{"compound": "CrP2O7", "space_group": "P2_1, #4", "method": "r2SCAN+rVV10", "energy of formation [eV/atom]": -2.29}